DFT results

AlInGa2As3Sb (Amm2) / WC / excess enthalpy over a mechanical mixture of Amm2 In2Ga2As3Sb and Amm2 Al2Ga2As3Sb: 21.09 meV per atom